First-principles data

When a two-dimensional (2D) nanosheet of MoSSe (biaxially strained in plane by -1.5%) is calculated with PBEsol, the energy relative to the unstrained cell is 7.104 meV/atom and the mean in-plane stress, positive in tension is -2.500 N/m. When Mg2ZnO3 (space group I4/mmm, tetragonal) (biaxial ε∥ = +1.5%, (001) plane) is calculated with SevenNet-0 (machine-learned potential), the energy relative to the unstrained cell is 3.373 meV/atom and the mean in-plane stress, positive in tension is 3.580 GPa. We ran PBEsol on LiH (space group Fm-3m, cubic) (ε_[111] = +0.8%, uniaxial) and found that its energy relative to the unstrained cell is 0.044 meV/atom and its uniaxial stress, positive in tension is 0.818 GPa. When Na2HCl (space group R-3m) (+0.5% biaxial strain in the (10-10) plane) is calculated with PBEsol+D3(BJ), the energy relative to the unstrained cell is 0.139 meV/atom and the mean in-plane stress, positive in tension is 0.247 GPa. When SrLiSn (space group P6_3/mmc, hexagonal) (under biaxial strain of +1.5% in the (0001) plane, other dimensions fixed) is calculated with MACE-MPA-0 (machine-learned potential), the energy relative to the unstrained cell is 3.024 meV/atom and the mean in-plane stress, positive in tension is 1.086 GPa. When Mg3Cd4SeTe6 (space group Cm, monoclinic) (biaxial ε∥ = +2%, (001) plane) is calculated with PET-OMat-S (machine-learned potential), the energy relative to the unstrained cell is 3.943 meV/atom and the mean in-plane stress, positive in tension is 0.921 GPa. We ran PET-OMat-S (machine-learned potential) on HfTi2N3 (space group C2/m) (-3% biaxial strain in the (001) plane) and found that its energy relative to the unstrained cell is 29.40 meV/atom and its mean in-plane stress, positive in tension is -15.82 GPa. When SnGeO4 (space group Cmmm, orthorhombic) (biaxial ε∥ = -1%, (001) plane) is calculated with PET-OMat-S (machine-learned potential), the energy relative to the unstrained cell is 2.119 meV/atom and the mean in-plane stress, positive in tension is -3.098 GPa. We ran PBE+D3(BJ) on Ga2TeSe (space group P-6m2) (-0.8% uniaxial strain along [1-100]) and found that its energy relative to the unstrained cell is 0.492 meV/atom and its uniaxial stress, positive in tension is -0.599 GPa. When TaNb3Co8 (space group R3m, rhombohedral) (biaxial ε∥ = +1%, (0001) plane) is calculated with PET-OMat-S (machine-learned potential), the energy relative to the unstrained cell is 3.122 meV/atom and the mean in-plane stress, positive in tension is 3.889 GPa. We ran PBE on Zr2Nb3CN4 (space group Immm, orthorhombic) (biaxial ε∥ = -3%, (001) plane) and found that its energy relative to the unstrained cell is 31.89 meV/atom and its mean in-plane stress, positive in tension is -14.96 GPa. We ran PW91 on SnGeSi6 (space group P-42m, tetragonal) (+2.25% strain along the [110] axis, no transverse cell relaxation) and found that its energy relative to the unstrained cell is 5.187 meV/atom and its uniaxial stress, positive in tension is 3.226 GPa. We ran r2SCAN+rVV10 on VFeP2S6 (space group C2, monoclinic) (biaxial ε∥ = +1%, (001) plane) (remark: doubtful: it includes the strain energy of another functional's geometry) and found that its energy relative to the unstrained cell is 4.497 meV/atom. We ran PBEsol+D3(BJ) on HgZnS2 (space group Cm) (-1.5% biaxial strain in the (010) plane) and found that its energy relative to the unstrained cell is 2.475 meV/atom and its mean in-plane stress, positive in tension is -1.161 GPa. We ran rev-vdW-DF2 on a sheet of SnGePCl (+1.5% biaxial strain in its plane) and found that its energy relative to the unstrained cell is 2.074 meV/atom and its mean in-plane stress, positive in tension is 0.869 N/m. We ran SevenNet-0 (machine-learned potential) on FeCo3PdNi3 (space group P-4m2) (+2.4% uniaxial strain along [001]) and found that its energy relative to the unstrained cell is 1.877 meV/atom and its uniaxial stress, positive in tension is 2.291 GPa.